Calculated properties

| crystal | system | theory | remark | result |
|---|---|---|---|---|
| amorphous phase of In-Ga-Zn-O with 3:2:1 cation stoichiometry | O atom (neighbours Ga at 1.80 Å (which has 5 O), Zn at 2.03 Å (5 O), In at 2.11 Å (6 O)), pristine structure from quench run 2, 1 eV line broadening, absolute energy scale set by the measured peak of ZnO | r2SCAN with half a core hole | not checked against measurements; a learned potential made the glass | peak cross-section of the O K-edge absorption (1st of 3 peaks) 1.32 Mb; peak cross-section of the O K-edge absorption (2nd of 3 peaks) 0.66 Mb; peak cross-section of the O K-edge absorption (3rd of 3 peaks) 0.78 Mb |
| amorphous phase of In-Ga-Zn-O with 1:2:1 cation stoichiometry | O atom (neighbours Ga at 1.84 Å (which has 4 O), Ga at 1.88 Å (5 O), Zn at 2.03 Å (4 O)), pristine structure from quench run 5, 1 eV line broadening, absolute energy scale set by the measured peak of ZnO | r2SCAN with half a core hole | not checked against measurements; a learned potential made the glass | peak cross-section of the O K-edge absorption (1st of 2 peaks) 1.35 Mb; peak cross-section of the O K-edge absorption (2nd of 2 peaks) 0.40 Mb |
| amorphous InGaZnO4 (cooled at 270 K/ps) | O atom (neighbours Ga at 1.82 Å (which has 4 O), Ga at 1.88 Å (4 O), In at 2.28 Å (6 O); 2.59 Å from the defect) at an O vacancy (charge 0; the missing O was bonded to 2 In and 1 Ga; nearest metals In at 1.7 Å, In at 2.1 Å, Ga at 2.4 Å, Ga at 3.1 Å and Ga at 3.4 Å), 1 eV broadening, energy scale calibrated to ZnO's measured peak | r2SCAN with half a core hole | not checked against measurements; a learned potential made the glass; the structure isn't a minimum in HSE06 | peak cross-section of the O K-edge absorption (1st of 3 peaks) 1.26 Mb; peak cross-section of the O K-edge absorption (2nd of 3 peaks) 1.30 Mb; peak cross-section of the O K-edge absorption (3rd of 3 peaks) 0.39 Mb |
| amorphous In-Ga-Zn oxide (In:Ga:Zn = 2:1:2) | O atom (of a hydroxyl; neighbours Zn at 1.94 Å (which has 4 O), In at 2.06 Å (5 O); H at 0.987 Å; 0.99 Å from the defect) at interstitial H (charge +1; as a hydroxyl; nearest metals Zn at 2.5 Å, In at 2.7 Å, Zn at 2.7 Å, In at 2.8 Å and In at 3.5 Å), 1 eV broadening, energy scale calibrated to ZnO's measured peak | r2SCAN with a full core hole | not checked against measurements; a learned potential made the glass; includes a lasting rearrangement of the glass | peak cross-section of the O K-edge absorption (the only peak) 1.55 Mb |
| a-In-Zn-O (cation ratio In:Zn = 1:1) | O atom (neighbours In at 2.09 Å (which has 5 O), Zn at 2.11 Å (5 O), In at 2.12 Å (5 O), In at 2.19 Å (6 O)), pristine structure from quench run 6, 1 eV line broadening, absolute energy scale set by the measured peak of ZnO | r2SCAN with a full core hole | not checked against measurements; a learned potential made the glass | peak cross-section of the O K-edge absorption (1st of 2 peaks) 1.09 Mb; peak cross-section of the O K-edge absorption (2nd of 2 peaks) 0.66 Mb |
| a-In-Ga-O (cation ratio In:Ga = 1:5) | O atom (neighbours Ga at 1.87 Å (which has 4 O), Ga at 1.93 Å (4 O), Ga at 1.95 Å (5 O); 2.26 Å from the defect) at an O vacancy (charge 0; the missing O was bonded to 1 In and 2 Ga; nearest metals Ga at 1.6 Å, Ga at 2.1 Å, In at 2.2 Å, Ga at 3.0 Å and Ga at 3.3 Å), 1 eV smearing, energy calibration from the experimental ZnO peak position | r2SCAN with a full core hole | not checked against measurements; a learned potential made the glass | peak cross-section of the O K-edge absorption (1st of 2 peaks) 1.17 Mb; peak cross-section of the O K-edge absorption (2nd of 2 peaks) 0.76 Mb |
| a-Ga-Zn-O (cation ratio Ga:Zn = 1:1) | O atom (neighbours Ga at 1.85 Å (which has 3 O), Ga at 1.88 Å (4 O), Zn at 1.92 Å (3 O); 2.8 Å from the defect) at an O vacancy (charge 0; the missing O was bonded to 2 Ga and 2 Zn; nearest metals Zn at 1.7 Å, Ga at 1.8 Å, Ga at 1.8 Å, Zn at 2.6 Å and Zn at 3.1 Å), 1 eV smearing, energy calibration from the experimental ZnO peak position | LAK with a full core hole on r2SCAN geometries | not checked against measurements; a learned potential made the glass | peak cross-section of the O K-edge absorption (1st of 3 peaks) 1.13 Mb; peak cross-section of the O K-edge absorption (2nd of 3 peaks) 0.80 Mb; peak cross-section of the O K-edge absorption (3rd of 3 peaks) 0.46 Mb |
| a-Ga-Zn-O (cation ratio Ga:Zn = 1:5) | O atom (neighbours Zn at 1.83 Å (which has 4 O), Zn at 1.90 Å (4 O), Zn at 1.90 Å (4 O); 3.15 Å from the defect) at an O vacancy (charge 0; the missing O was bonded to 4 Zn; nearest metals Zn at 1.4 Å, Zn at 1.9 Å, Zn at 1.9 Å, Ga at 3.3 Å and Zn at 3.5 Å), 1 eV smearing, energy calibration from the experimental ZnO peak position | LAK with a full core hole on r2SCAN geometries | not checked against measurements; a learned potential made the glass | peak cross-section of the O K-edge absorption (1st of 3 peaks) 0.72 Mb; peak cross-section of the O K-edge absorption (2nd of 3 peaks) 0.95 Mb; peak cross-section of the O K-edge absorption (3rd of 3 peaks) 0.42 Mb |
| amorphous phase of In-Ga-Zn-O with 1:1:2 cation stoichiometry | O atom (neighbours Zn at 1.90 Å (which has 4 O), Zn at 1.93 Å (4 O), In at 2.14 Å (5 O)), pristine structure from quench run 5, 1 eV line broadening, absolute energy scale set by the measured peak of ZnO | r2SCAN with half a core hole | not checked against measurements; a learned potential made the glass | peak cross-section of the O K-edge absorption (1st of 2 peaks) 0.78 Mb; peak cross-section of the O K-edge absorption (2nd of 2 peaks) 1.19 Mb |
| amorphous phase of In-Ga-Zn-O with 1:4:1 cation stoichiometry | O atom (neighbours Ga at 1.82 Å (which has 4 O), Ga at 1.84 Å (4 O), Ga at 2.11 Å (5 O)), pristine structure from quench run 2, 1 eV line broadening, absolute energy scale set by the measured peak of ZnO | r2SCAN with a full core hole | not checked against measurements; a learned potential made the glass | peak cross-section of the O K-edge absorption (1st of 2 peaks) 1.23 Mb; peak cross-section of the O K-edge absorption (2nd of 2 peaks) 0.86 Mb |
| amorphous In-Zn oxide (In:Zn = 2:1) | O atom (neighbours In at 2.07 Å (which has 4 O), In at 2.15 Å (6 O), In at 2.24 Å (6 O), In at 2.30 Å (6 O)), defect-free, quenched sample 3, 1 eV broadening, energy scale calibrated to ZnO's measured peak | r2SCAN with half a core hole | not checked against measurements; a learned potential made the glass | peak cross-section of the O K-edge absorption (1st of 3 peaks) 1.43 Mb; peak cross-section of the O K-edge absorption (2nd of 3 peaks) 0.79 Mb; peak cross-section of the O K-edge absorption (3rd of 3 peaks) 0.70 Mb |
| amorphous In-Zn oxide (In:Zn = 5:1) | O atom (neighbours In at 2.07 Å (which has 6 O), In at 2.07 Å (5 O), In at 2.11 Å (6 O)), defect-free, quenched sample 1, 1 eV broadening, energy scale calibrated to ZnO's measured peak | r2SCAN with a full core hole | not checked against measurements; a learned potential made the glass | peak cross-section of the O K-edge absorption (1st of 3 peaks) 1.14 Mb; peak cross-section of the O K-edge absorption (2nd of 3 peaks) 0.66 Mb; peak cross-section of the O K-edge absorption (3rd of 3 peaks) 0.51 Mb |